Simulation summary

Crystal  Space group  Case  Method  Remark  Result
S4TeZr  -  Se incorporated on the S sublattice (next to 2 Te and 1 Zr) in a sheet, site fraction 1/48  r2SCAN+D3(BJ)-ATM  doubtful: the cells may differ in a second way, such as a distortion that only some of them made, so their differences needn't come from the stated change  IP 6.28 eV
Al2InY5  Fmmm  -  DFT-r2SCAN  -  unit-cell edge length a 11.14 Å; lattice parameter b 11.14 Å; unit-cell parameter c 14.39 Å
CoMnRhSi  F-43m  -  DFT-r2SCAN  -  unit-cell edge length a 5.796 Å; density ρ 8.354 g/cm³; mean nearest-neighbour (NN) spacing 2.510 Å; mean nearest-neighbour (NN) distance of cobalt for a coordination number of 8 2.510 Å
hafnia (HfO2)  -  thin (110)-oriented layer, roughly 11 Å in thickness, outermost O sites occupied by S  HSE12+SOC  doubtful  computed minimum vertical band gap 0.837 eV
ScAu2Al  Fm-3m  Pb substituting for Al, 1 in 8  DFT-PBEsol  -  near-Fermi-level density of states (DOS, window half-width ≈ 0.4 eV) 0.388 states/eV per atom
Mg2OS4Zn3  C2  -  DFT-HSE06  -  density ρ 3.450 g/cm³; mean nearest-neighbour (NN) spacing 2.173 Å; unit-cell edge length a 11.80 Å; lattice parameter b 5.303 Å; unit-cell parameter c 8.348 Å; ∠(a, c) of the conventional cell 134.2 °
IrPZr (10-10) surface  P-62m  11.0 Å thick film  DFT-PBEsol  -  near-Fermi-level density of states (DOS, window half-width ≈ 0.2 eV) 0.587 states/eV per atom
C7Mo5W2  P-6m2  Si incorporated on the C sublattice (site 2 of 4), x_Si = 14.3%  DFT-PBEsol  -  near-Fermi-level density of states (DOS, window half-width ≈ 0.4 eV) 0.331 states/eV per atom
GeNi2Pt2Si  P4mm  neutral Si monovacancy, 24-atom supercell  DFT-r2SCAN  -  near-Fermi-level density of states (DOS, window half-width ≈ 0.4 eV) 0.440 states/eV per atom
SrV3O8  C2/m  (110) surface, 9.3 Å film  DFT-HSE06  -  computed band gap Eg 2.58 eV
Pt3Ge2Si2  P-1  -  DFT-HSE06  -  near-Fermi-level density of states (DOS, window half-width ≈ 0.4 eV) 0.244 states/eV per atom
RuCo2Ni  P3m1  neutral Ru-on-Co antisite (next to 9 Co and 3 Ni), 36-atom cell  DFT-PBEsol  -  near-Fermi-level density of states (DOS, window half-width ≈ 0.4 eV) 1.267 states/eV per atom; spin polarization near EF -13.65 %; largest atomic spin magnetic moment 1.720 μ_B
CdO3Zn2  Pm  Fe incorporated on the Zn sublattice (site 2 of 4), site fraction 1/8  DFT-HSE06  doubtful: the moment doesn't fit the electron count, so bands are partly filled on this k-mesh  computed maximum bandgap in the neighbourhood of the Fermi energy 1.315 eV; computed HOMO-LUMO gap 0.000 eV; total spin magnetic moment of the cell 4.25 μ_B; largest atomic spin magnetic moment 3.753 μ_B
Ge3La2Pd4Si  P-4m2  -  DFT-PBEsol  -  near-Fermi-level density of states (DOS, window half-width ≈ 0.4 eV) 0.549 states/eV per atom
Cu3GaAl2Se6  C2  Co substituting for Al (site 1 of 3), 1 in 8  DFT-PBEsol  -  total spin magnetic moment of the cell 2 μ_B; largest atomic spin magnetic moment 1.708 μ_B
HfO4V (010) surface  P2/c  5.1 Å thick film  LDA+SOC  -  near-Fermi-level density of states (DOS, window half-width ≈ 0.2 eV) 0.396 states/eV per atom; largest atomic spin magnetic moment 0.879 μ_B; magnitude of the largest atomic orbital magnetic moment 0.062 μ_B
europium trifluoride (EuF3)  Pnma  (100) facet, 9.9 Å thick film  DFT-r2SCAN  -  IP 7.25 eV
AlMoNb3W  Cm  -  DFT-HSE06  -  average volume per atom 16.8 Å3/atom
P2S7  P-1  neutral P vacancy (site 1 of 2), 36-atom cell  rVV10  -  total spin magnetic moment of the cell 1 μ_B; largest atomic spin magnetic moment 0.292 μ_B
GeMoRu  -  thin (11-20)-oriented layer, ca. 8 Å thick, in the ordered crystal's own setting, outermost Ru sites occupied by Co  DFT-HSE06  -  near-Fermi-level density of states (DOS, window half-width ≈ 0.2 eV) 0.311 states/eV per atom
Al4Co4Rh2Ru2TaTi3  Fmm2  -  DFT-PBEsol  -  mean nearest-neighbour (NN) distance of tantalum for a coordination number of 8 2.583 Å
BiSSbSeTe  Pm  -  r2SCAN+D3(BJ)  -  effective mass of electrons 0.17 m_e
Ni3Rh (0001) surface  P63/mmc  8.2 Å thick film  DFT-PBEsol  -  net magnetic moment μ 0.79 μB/atom
Co7FeNi2  P3m1  -  DFT (LDA)  doubtful: it includes the strain energy of another functional's geometry  formation energy per atom 0.04 eV atom⁻¹